First-principles data

r²SCAN run on AsGa2P [P213] (remark: doubtful: the gap is so narrow that the bands may be crossed or inverted) finished: calculated minimum direct band gap = 0.070 eV [experiment: GaP0.5As0.5 (alloy, F-43m): smallest direct gap = 2.04 eV (polycrystal, 1e+17 carriers per cm³, 300 K, electroreflectance)]